With DFT (r2SCAN), we obtain for CoTaB4 [P6/mmm] an ε2^inter(3 eV) of 16 and an ε2^inter(5 eV) of 9.8.
Calculations on Ta2MnS5 [Cmcm] with r²SCAN+rVV10 yield a Fermi-level density of states g(EF) in the presence of SOC of 0.18 per eV per atom and a cohesive energy including spin-orbit coupling of 5.37 eV/atom.
With DFT (r2SCAN), we obtain for La5InSn3 [P63/mcm] an orbital-resolved DOS at EF for La 5d (eV⁻¹ per La atom) of 0.93, an orbital-resolved DOS at EF for La 4f (eV⁻¹ per La atom) of 0.098, an orbital-resolved DOS at EF for In 5s (eV⁻¹ per In atom) of 0.021, an orbital-resolved DOS at EF for In 5p (eV⁻¹ per In atom) of 0.65, an orbital-resolved DOS at EF for Sn 5s (eV⁻¹ per Sn atom) of 0.015 and an orbital-resolved DOS at EF for Sn 5p (eV⁻¹ per Sn atom) of 0.31.
Calculations on Ni2VMg [P4/mmm] with DFT (r2SCAN) (remark: With all its spins parallel, the crystal lies 6.4 meV per spin above this order in r2SCAN, which is far less than in the model. So its spins don't follow the model, and none of these values can be relied on) yield a site-averaged V spin moment (incl. induced contributions) of 0.63 μB.
Calculations on Ti2RhIrAs2 [Pm] with DFT (r2SCAN) yield a VB1–VB2 splitting of 0.00 eV.
With DFT (r2SCAN), we obtain for Zn2Rh3V [P4/mmm] an electronic density of states at the Fermi level N(EF) of 0.42 per eV per atom.
Calculations on K2RbAsCl6 [R3] with r²SCAN+rVV10 yield a Rb 4p orbital occupancy per atom of 6.0, an occupied Rb 4p band center relative to the valence band maximum of -9.17 eV, a K 3p orbital occupancy per atom of 6.0, an occupied K 3p band center relative to the valence band maximum of -11.96 eV, an As 4s orbital occupancy per atom of 2.0 and an occupied As 4s band center relative to the valence band maximum of -8.84 eV.
With DFT (r2SCAN), we obtain for SrLa2Ir9 [R-3m] an avg. Bader vol. (Sr) of 15.8 Å^3, an avg. Bader vol. (La) of 19.2 Å^3 and an avg. Bader vol. (Ir) of 18.7 Å^3.
With r²SCAN+U+rVV10, we obtain for CrTl3Na3Br8 [C2/m] an average electron effective mass of 3.20 m_0.
With DFT (r2SCAN), we obtain for Zr3NiIr2ZnAl2 [Amm2] a modulus of elasticity in shear of 58.1 GPa, a Young modulus of 156 GPa, a ν of 0.34, a density of 9.24 g/cm³, a hydrostatic bulk modulus of 164 GPa and a universal anisotropy index (5G_V/GR + KV/KR − 6) of 2.4.
With DFT (r2SCAN), we obtain for InRuNiZr [F-43m] an orbital-resolved DOS at EF for Zr 4d (eV⁻¹ per Zr atom) of 0.51, an orbital-resolved DOS at EF for Ni 3d (eV⁻¹ per Ni atom) of 0.76, an orbital-resolved DOS at EF for Ru 4d (eV⁻¹ per Ru atom) of 0.63, an orbital-resolved DOS at EF for In 5s (eV⁻¹ per In atom) of 0.019 and an orbital-resolved DOS at EF for In 5p (eV⁻¹ per In atom) of 0.30.
Calculations on In3Zr12Sc [P4/mmm] with DFT (r2SCAN) yield an ε2^inter(0.5 eV) of 80, an ε2^inter(0.75 eV) of 72, an ε2^inter(1 eV) of 49, an ε2^inter(1.25 eV) of 40, an ε2^inter(1.5 eV) of 31 and an ε2^inter(2 eV) of 21.
Calculations on BiAg3Mg4 [R-3m] with DFT (r2SCAN) yield an unscreened Drude plasma energy of 6.00 eV, a lowest plasmon frequency of 10.48 eV, a −ε′/ε″ (633 nm) of 0.55, a solar absorptance of an opaque sample of 29 %, a visible light transmittance of a 10 nm film of 20 % and a width of the energy range where the principal components of Re ε differ in sign of 0.00 eV.
Calculations on Sn7Fe3 [Im-3m] with DFT (r2SCAN) yield a compression modulus of 59 GPa.
Calculations on Mn2NiPt6 [Fmmm] with DFT (r2SCAN) yield a magnitude of the Mn spin magnetic moment with spin-orbit coupling of 3.87 μB and a magnitude of the Ni spin magnetic moment with spin-orbit coupling of 0.98 μB.
With DFT (r2SCAN), we obtain for Y2Zn2Sn [P4/mbm] a calculated bandgap energy of 0.00 eV.